Computed values

| formula | space group | case | method | remark | defect formation energy with E_F halfway between the VBM and CBM [eV] |
|---|---|---|---|---|---|
| NaS₂ (sodium tetrasulfide) | No. 122 | Se-for-S substitution (Se_S), crystallographic site 16e at (0.03, 0.25, 0.3), synthesis conditions most favoring the defect | r²SCAN with HSE06 band edges | further charges may be stable | 0.11 |
| wurtzite-derived magnesium germanium nitride | - | Sb-for-Ge substitution (Sb_Ge), defect formation energy minimized over growth conditions | r²SCAN with HSE06 band edges | - | 2.04 |
| Al₂Cu₂SeS₃ | No. 5 | N-for-Se substitution (N_Se), defect formation energy minimized over growth conditions | r²SCAN with HSE06 band edges | further charges may be stable | 1.45 |
| 4H-silicon carbide | - | interstitial Na atom (Naᵢ), defect formation energy minimized over growth conditions | r²SCAN with HSE06 band edges | - | 5.45 |